{"formula": "C9H11FN6O2", "sg": "P-1", "xc": "r2SCAN+rVV10", "Vzz(F) [×10²¹ V/m²]": 28.4, "F quadrupolar asymmetry parameter ηQ": 0.06}
{"formula": "Zr4TaGa3", "sg": "I4/mcm", "xc": "r2SCAN", "Vzz(Zr) [×10²¹ V/m²]": -3.36, "Zr quadrupolar asymmetry parameter ηQ": 0.78, "absolute value of eQV_zz/h at the zirconium nucleus [MHz]": 14.3, "highest-frequency Zr NQR line [MHz]": 3.92, "Vzz(Ta) [×10²¹ V/m²]": 4.86, "Ta quadrupolar asymmetry parameter ηQ": 0.00}
{"formula": "RbCdFeBr5", "sg": "C2/c", "xc": "r2SCAN+U+rVV10", "Vzz(Fe) [×10²¹ V/m²]": 18.3, "Fe quadrupolar asymmetry parameter ηQ": 0.10}
{"formula": "V3SeI3Br4", "sg": "P1", "xc": "r2SCAN+U+rVV10", "Vzz(Se) [×10²¹ V/m²]": -8.76, "Se quadrupolar asymmetry parameter ηQ": 0.85}
{"formula": "Sr2TaN3", "sg": "C2/c", "xc": "r2SCAN", "Vzz(Ta) [×10²¹ V/m²]": -13.4, "Ta quadrupolar asymmetry parameter ηQ": 0.71, "absolute value of eQV_zz/h at the tantalum nucleus [MHz]": 1031, "highest-frequency Ta NQR line [MHz]": 209}
{"formula": "SrMgPd2In4", "sg": "Amm2", "xc": "r2SCAN", "Vzz(Sr) [×10²¹ V/m²]": 4.92, "Sr quadrupolar asymmetry parameter ηQ": 0.35, "absolute value of eQV_zz/h at the strontium nucleus [MHz]": 36.3, "highest-frequency Sr NQR line [MHz]": 5.99, "Vzz(Mg) [×10²¹ V/m²]": -1.42, "Mg quadrupolar asymmetry parameter ηQ": 0.87}
{"formula": "Sc4Ag3Al", "sg": "P4/mmm", "xc": "r2SCAN", "Vzz(Al) [×10²¹ V/m²]": -0.70, "Al quadrupolar asymmetry parameter ηQ": 0.00, "absolute value of eQV_zz/h at the aluminum nucleus [MHz]": 2.47, "highest-frequency Al NQR line [MHz]": 0.742}
{"formula": "FrSO3F", "sg": "P21/c", "xc": "r2SCAN", "Vzz(F) [×10²¹ V/m²]": 23.0, "F quadrupolar asymmetry parameter ηQ": 0.00}
{"formula": "Y2TaMnSi2", "sg": "P-4m2", "xc": "r2SCAN", "Vzz(Mn) [×10²¹ V/m²]": 4.36, "Mn quadrupolar asymmetry parameter ηQ": 0.00, "absolute value of eQV_zz/h at the manganese nucleus [MHz]": 34.8, "highest-frequency Mn NQR line [MHz]": 10.4, "Vzz(Si) [×10²¹ V/m²]": -1.63, "Si quadrupolar asymmetry parameter ηQ": 0.66}
{"formula": "BiFeO3", "sg": "R3m", "xc": "r2SCAN+U", "Vzz(Bi) [×10²¹ V/m²]": -64.2, "Bi quadrupolar asymmetry parameter ηQ": 0.00, "absolute value of eQV_zz/h at the bismuth nucleus [MHz]": 655, "highest-frequency Bi NQR line [MHz]": 109, "Vzz(Fe) [×10²¹ V/m²]": 2.79, "Fe quadrupolar asymmetry parameter ηQ": 0.00}
{"formula": "Hf4FeAl", "sg": "P4/mcc", "xc": "r2SCAN", "Vzz(Al) [×10²¹ V/m²]": 1.18, "Al quadrupolar asymmetry parameter ηQ": 0.00, "absolute value of eQV_zz/h at the aluminum nucleus [MHz]": 4.18, "highest-frequency Al NQR line [MHz]": 1.25}
{"formula": "MnPdAsO6", "sg": "C2/c", "xc": "r2SCAN+U", "Vzz(Mn) [×10²¹ V/m²]": -4.76, "Mn quadrupolar asymmetry parameter ηQ": 0.76, "absolute value of eQV_zz/h at the manganese nucleus [MHz]": 38.0, "highest-frequency Mn NQR line [MHz]": 10.5, "Vzz(As) [×10²¹ V/m²]": -7.02, "As quadrupolar asymmetry parameter ηQ": 0.27}